Simulation summary

mono-H-terminated Si(111), one H per top-layer Si, etch step (*Si)GeHF2 + H2O(g) → *SiH + GeHF2(OH)(g) (H2O breaking the last Ge-Si back bond), 1.15 nm² cell by transition-state theory on HSE06-D3(BJ)//r2SCAN+rVV10 (remark: r2SCAN+rVV10 missed its lab check on barriers) → log10 of the rate per vacant site in s⁻¹ for barrier crossing from the gas phase, 1 Torr and 25 °C -25.7, log10 of the rate per vacant site in s⁻¹ for barrier crossing from the gas phase, 1 Torr and 250 °C -13.6, log10 of the rate per vacant site in s⁻¹ for barrier crossing from the gas phase, 1 Torr and 600 °C -7.0, lg(k/s⁻¹) at 25 °C, reactant already adsorbed -18.4, lg(k/s⁻¹) at 250 °C, reactant already adsorbed -5.2